First-principles data

gas-phase electron-impact dissociative ionization TaOF + e⁻ → O⁺ + TaF + 2e⁻ | CCSD(T)//ωB97X-D3(BJ) (remark: not checked against measurements; spin-contaminated) | thermodynamic threshold energy at 0 K: 21.33 eV
gas-phase dissociative ionization e⁻ + ZnEt2(py) → ZnEt2⁺ + pyridine + 2 e⁻, py: pyridine | ωB97M-V//ωB97X-D3(BJ) (remark: not checked against measurements) | thermodynamic threshold energy at 0 K: 8.61 eV
reaction MoH3(g) + e⁻ → MoH2(g) + H⁻(g) | PBE0-D3(BJ)//ωB97X-D3(BJ) (remark: not checked against measurements) | thermodynamic threshold energy at 0 K: 1.75 eV
gas-phase ion-pair formation e⁻ + Te(tBu)F → TeF⁻ + tBu⁺ + e⁻ | PBE0-D3(BJ)//ωB97X-D3(BJ) (remark: not checked against measurements) | thermodynamic threshold energy at 0 K: 6.69 eV